Calculated properties

crystal, space group, theory, result
CsCuAu2S2, "C2/m, No. 12", HSE06, volume 31.5 Å³/atom
MoRh5, P-62m, r²SCAN, magnetization M 0.00 μ_B/atom